First-principles data

rev-vdW-DF2//r2SCAN+rVV10 predicts that H2 adsorbed on a full inhibitor layer of butyl(dimethylamino)dimethylsilane (bound by SiMe2(nBu)(NMe2) + H* → SiC6H15* + C2H7N; 0.7 per nm²) on methylated a-SiO2 (SiOCH model) with 2.8 Si-CH3 and 1.4 OH per nm² (1.45 nm² of surface per supercell) (remark: r2SCAN+rVV10 missed its lab check on layers' densities and losses; one patch of a glass that a learned potential made; the slab may have a lower form) has a molecular adsorption energy (negative if bound) of -0.04 eV. optB88-vdW//rev-vdW-DF2 gives the reaction cyclo[CH(CH2CH3)CH2CH2CH2CH2CH2]* → cyclo[C(CH2CH3)CH2CH2CH2CH2CH2]* + H* on Ru(10-11) (remark: not checked against measurements) a reaction energy (each species adsorbed separately) of 0.26 eV. HSE06 on r2SCAN geometries predicts that an In atom (bonded to 5 O; 3.82 Å from the defect) at an O vacancy holding one H (charge +1; as H on metal; the missing O was bonded to 3 In; nearest metals In at 2.2 Å, In at 2.2 Å, In at 2.3 Å, In at 3.8 Å and In at 3.8 Å) in In2O3 in the amorphous state (remark: such values missed their lab check, which had only other elements; a learned potential made the glass; the sign means little, as η is near 1) has a quadrupole coupling C_Q of ¹¹⁵In of -186 MHz. rev-vdW-DF2 on r2SCAN+rVV10 geometries gives one O2 molecule on freestanding O-doped porous graphene (pore of one missing six-atom ring, 6 substitutional O atoms at the rim) (at the saddle point for passage through the sheet) a net spin moment of 2 μB. CCSD(T)//ωB97X-D3(BJ) gives the gas-phase dissociative ionization e⁻ + VO2F → VO2 + F⁺ + 2 e⁻ (remark: not checked against measurements; some of this molecule's thresholds have a large triples correction) a thermochemical threshold energy at 0 K of 23.26 eV. PBEsol ΔSCF on r2SCAN+rVV10 geometries gives a surface Al atom (bonded to 3 N, and to C of the adsorbate; 0.2 Å above the adsorbate-free surface's top heavy atom) beside reacted SiMe3(NMe2) (split into C4H12NSi (on Al and N) and CH3 (on Al)) on bare AlN(10-10) (coverage 1.08 per nm²) (remark: its lab check passed, but had no case like this; other products may be lower) a core-level Al 2p3/2 binding-energy shift (relative to the substrate's own line) of 0.41 eV. transition-state theory on optB88-vdW//r2SCAN+rVV10 (no better than guessing on published processes) gives the initial uptake of MoO2Cl2 after the inhibitor 3-hexyne (100 Pa; a layer with a one-molecule gap in each cell wherever it stays) on a-MoO3 (4.1 OH/nm², model of Mo native oxide) vs. a-HfO2 (6.7 OH/nm²) (10 Pa precursor partial pressure) (remark: r2SCAN+rVV10 missed its lab check on sticking probabilities; first steps on ideal surfaces, not a film's selectivity; one patch of a glass that a learned potential made; this approach missed its lab check on selectivity; uptake on oxidised Mo is rough) a log10 of the uptake rate on oxidised Mo over that on HfO2 (250 °C) of -4.7. ωB97M-V//ωB97X-D3(BJ) gives the gas-phase dissociation InMe2(NSi2H6) → InMe2 + NSi2H6 (remark: not checked against measurements) a bond dissociation energy at 0 K of 3.71 eV. rev-vdW-DF2//r2SCAN+rVV10 predicts that P(OMe)3 adsorbed on hydroxylated α-Al2O3(0001), with 15.3 bridging OH per nm² (adsorbed without dissociation, 0.73/nm²) (remark: not checked against measurements) has an adsorption energy (negative if bound) of -0.76 eV. RPBE ΔSCF on r2SCAN+rVV10 geometries gives a Cl atom (in Cl2Si; bonded to Si) of reacted SiH2Cl2 (split into Cl2Si (on Rh) and 2 × H (on Rh)) on bare Rh(111) slab (coverage 1.01 × 10¹⁴ cm⁻²) (remark: not checked against measurements; other products may be lower) a core-level Cl 2p3/2 binding-energy shift (relative to Cl bonded to Si in gaseous SiH2Cl2, after adding the adsorbate-free surface's work function) of -2.44 eV. PBE0-D3(BJ)//ωB97X-D3(BJ) predicts that the removal of OH from gaseous MgI(OH) to leave MgI (remark: not checked against measurements) has a bond dissociation energy at 0 K of 4.34 eV. binary-encounter-Bethe (BEB) theory on Hartree-Fock orbitals with an ωB97M-V threshold predicts that gaseous B(NH3) (name: ammineboron) (remark: not checked against measurements) has an electron-impact ionization rate coefficient (Maxwellian electrons, kT = 2 eV) of 1.7e-15 m³/s, an electron-impact ionization rate coefficient (Maxwellian electrons, kT = 3 eV) of 6.5e-15 m³/s, an electron-impact ionization rate coefficient (Maxwellian electrons, kT = 5 eV) of 2.2e-14 m³/s and an electron-impact ionization rate coefficient (Maxwellian electrons, kT = 10 eV) of 6.9e-14 m³/s. HSE06 + Boltzmann transport with a constant mean free path predicts that Ru2LuSi2 (I4/mmm) (r2SCAN-relaxed structure) (remark: the same calculation in r2SCAN missed its lab check) has an ordinary weak-field Hall coefficient at 295 K (negative if electron-like) (field along a) of 2.01 ×10⁻¹⁰ m³/C, an ordinary weak-field Hall coefficient at 295 K (negative if electron-like) (field along c) of 0.404 ×10⁻¹⁰ m³/C and an ordinary weak-field Hall coefficient at 295 K (negative if electron-like) (averaged over directions) of 1.48 ×10⁻¹⁰ m³/C. scalar-relativistic r2SCAN gives an isolated pair of neutral Se and Br atoms (lowest electronic state found, spin-unrestricted) a net number of unpaired spins (0.7 Å apart) of 1, a net number of unpaired spins (0.8 Å apart) of 1, a net number of unpaired spins (0.9 Å apart) of 1, a net number of unpaired spins (1 Å apart) of 1, a net number of unpaired spins (1.1 Å apart) of 1 and a net number of unpaired spins (1.2 Å apart) of 1. rev-vdW-DF2 predicts that the reaction Si2Cl6* → SiCl2SiCl3* + Cl* on Si-terminated tetragonal MoSi2(112) precovered with 9.7 O per nm² (1.24 nm² cell) (remark: not checked against measurements; the surface itself rearranges; the layer rearranges into a lower form than its reference; the layer has a lower arrangement that the search missed; the search may have missed a lower arrangement of the layer; may include a further rebuilding of the surface) has a reaction energy (each species adsorbed separately) of -1.17 eV. PBE0-D3(BJ)/SMD//B3LYP-D4 predicts that the aqueous cleavage of the Si-H bond of Si(AsH2)(SiH3)(OH)-H (a cluster model of silicon with arsenic) by OH⁻ (3 additional explicit water molecules, 1 M etchant, associative mechanism) (remark: this method missed its lab check; the change with temperature is unreliable) has a log10 of the Eyring rate per bond in s⁻¹ (80 °C, 1 mol/L of etchant) of 3.6. RPBE//rev-vdW-DF2 predicts that OH* on Mo(321) (slab area 1.11 × 10⁻¹⁴ cm² per cell) (remark: at best metastable in rev-vdW-DF2) has a mean formation energy per adsorbate (16.2 per nm², against H2O(g) and H2(g)) of -0.68 eV. HISS gives Ag on Hf's site in monoclinic HfO2 (P21/c) (net spin 1 μB at charge 0 and 0 μB at charge -1) (remark: one charge is never the lowest (negative U); this method missed its lab check) a transition level above valence band (0/-1) of 1.65 eV and a transition level below conduction band (0/-1) of 4.92 eV. HISS predicts that a dangling-bond center P2O≡In• near the interface between Al2O3 and an In-terminated InP(001) substrate (0.4 Å into the InP from interface 2, the lower cation-terminated (001) face of InP against Al2O3, total charge 0, reaction: In• + H2O → In-OH + H) (remark: one path at one site in one model; the released atom ends up bonded, not free; the products have a lower arrangement; not checked against measurements) has a reverse barrier of 0.50 eV. DFT-LDA gives PrAlO3 with the ilmenite structure (at zero stress) (remark: not checked against measurements; the ilmenite-type cell's phonons weren't tested) an energy relative to the perovskite phase of 1573.2 meV per formula unit. HSE06//r2SCAN+rVV10 predicts that the removal of one surface atom as GeI(g) on Si0.5Ge0.5(100)-(2×1), with one H on each dimer atom, after replacing 6.5 H per nm² by I (1.23 nm² cell) (remark: not checked against measurements; an upper bound; one random arrangement of the alloy) has a removal energy (at the easiest site found, with any ligands taken from the surface) of 4.50 eV. RPBE gives Al substituting for W at the (114)[1-10] symmetric tilt grain boundary in C11b WSi2 (one solute atom per 0.82 nm²) (remark: not checked against measurements) a segregation energy from a substitutional site in bulk WSi2 (negative if bound) (most stable site) of -1.80 eV. HSE gives nitrogen incorporated in place of oxygen in a low-density amorphous InGaZnO4 network (mass density 5.24 g/cm³) (site: O, original bond lengths: O–Ga 1.86 and 1.90 Å, O–Zn 2.03 and 2.27 Å) (remark: a learned potential made the glass; not checked against measurements, and a related check on crystals missed; a single hole may be bound too weakly; one site in one model; includes a lasting rearrangement of the glass) a transition level below conduction band (+1/0) of 1.54 eV and a transition level above valence band (+1/0) of 0.94 eV. ωB97X-D3(BJ) predicts that gaseous Ta(NtBu)(NEtMe) (name: (tert-butylimido)(ethylmethylamido)tantalum) has a Hirshfeld charge on the Ta atom of 0.28 e, a Hirshfeld charge on the tert-butylimido ligand of -0.25 e and a Hirshfeld charge on the ethylmethylamido ligand of -0.03 e.